{"compound": "bare CoSi2(111), ending in a Si-Co-Si trilayer", "system": "ordered monolayer of the phosphonic acid C18H39O3P (R-PO(OH)2 → RPO3H* + ½ H2, R = octadecyl), 3.28 molecules/nm², 2 per cell", "method": "r2SCAN+rVV10 on rev-vdW-DF2 geometries", "remark": "this kind of calculation missed its lab check; such changes were mostly too negative", "work function shift relative to the uncoated surface [eV]": -1.33}